Simulation summary

Within r2SCAN meta-GGA, Li₈Se₃SO₁₆ [#1] is found to have a formation energy from the elements of -1.68 eV per atom.
Within DFT-LDA, MgZn₇S₆Se₂ [#156] (remark: doubtful: it includes the strain energy of another functional's geometry) is found to have a formation energy from the elements of -0.92 eV per atom.
Mg2Zn3CdO6 [Cm] was studied in SevenNet-0 (machine-learned potential), where its formation energy from the elements equals -1.78 eV per atom.
Al₂GeSiO₇ [#8] was studied in LAK (remark: doubtful: it includes the strain energy of another functional's geometry), where its formation energy from the elements equals -2.83 eV per atom.
HfTi4N5 [R-3m] was studied in LAK (remark: doubtful: it includes the strain energy of another functional's geometry), where its formation energy from the elements equals -1.81 eV per atom.
SnSi₃Ge₄ [#215] was studied in r2SCAN meta-GGA, where its formation energy from the elements equals 0.06 eV per atom.
Within DFT (PBE), CrCS [#31] (remark: doubtful: it includes the strain energy of another functional's geometry) is found to have a formation energy from the elements of 0.28 eV per atom.
Within r2SCAN meta-GGA, Al3In3S7 [Pm] (remark: doubtful: it includes the strain energy of another functional's geometry) is found to have a formation energy from the elements of -0.86 eV per atom.
Sc₃AlInN₅ [#44] was studied in DFT (PBEsol), where its formation energy from the elements equals -1.41 eV per atom.
Pt₂SSe₃ [#6] was studied in rev-vdW-DF2, where its formation energy from the elements equals -0.40 eV per atom.
Within DFT (PBE), Pd₂Sb₂TeSe [#4] (remark: doubtful: it includes the strain energy of another functional's geometry) is found to have a formation energy from the elements of -0.32 eV per atom.
Sn₅Si₃ [#215] was studied in r2SCAN meta-GGA, where its formation energy from the elements equals 0.14 eV per atom.